Calculated properties

BLYP run on wurtzite AlP in P63mc, -1% uniaxial strain along [1-100] (remark: without LO-TO splitting) finished: highest phonon wavenumber at q = 0 (without LO–TO splitting) = 418 cm⁻¹
CHGNet 0.3.0 (machine-learned potential) run on ordered BaIn0.5Ga0.5O2F in I4/mmm, No. 139 (remark: without LO-TO splitting) finished: highest phonon wavenumber at q = 0 (without LO–TO splitting) = 701 cm⁻¹